Calculated properties

| Compound | Symmetry | Case | Method | Remark | Substitutional energy [eV] |
|---|---|---|---|---|---|
| chalcopyrite CuGaS₂ | - | Ga-site Li (LiGa), 1 of 8 replaced | DFT-r2SCAN | - | 0.23 |
| A15 Ta₃Au | - | Au-site Zn (ZnAu), 1 of 8 replaced | DFT-r2SCAN | - | 0.06 |
| In₅Ga₂P₅As₂ | Imm2 | As-site Sb (SbAs) (next to 4 In), 1 of 4 replaced | DFT-HSE06 | - | 0.66 |
| BaPt₃ | C2/m | Ba-site Hf (HfBa) (20-fold site), 1 of 9 replaced | DFT-HSE06 | doubtful: it includes the strain energy of another functional's geometry | 1.02 |
| stannite Cu₂CdSnTe₄ | - | Cd-site Sr (SrCd), 1 of 4 replaced | PET-OMat-S (machine-learned potential) | - | -1.43 |
| AgCu₄Bi | F-43m | Ag-site Pt (PtAg), 1 of 4 replaced | r2SCAN+rVV10+SOC | doubtful | -0.06 |
| hexagonal MoTe₂ | - | Mo-site Mn (MnMo), 1 of 8 replaced | r2SCAN+rVV10 | - | 0.96 |
| alpha-TiAu | - | Au-site Zr (ZrAu), 1 of 16 replaced | DFT (LDA) | doubtful: it includes the strain energy of another functional's geometry | 1.28 |
| BiRuF6 | R-3 | Sn substituting for Ru, 1 in 4 | DFT-r2SCAN | - | -2.29 |
| Ir3Cu4Al3 | P-1 | Ag substituting for Cu (next to 4 Al, 4 Cu and 3 Ir), 1 in 12 | DFT-r2SCAN | - | 0.47 |
| ScNi₂P₂ | P-3m1 | Sc-site Zr (ZrSc), 1 of 6 replaced | DFT-HSE06 | - | -0.13 |
| Ba₂GaSn₆ | Fm-3m | Ga-site Ge (GeGa), 1 of 4 replaced | PET-MAD-S 1.6 (machine-learned potential) | - | 0.51 |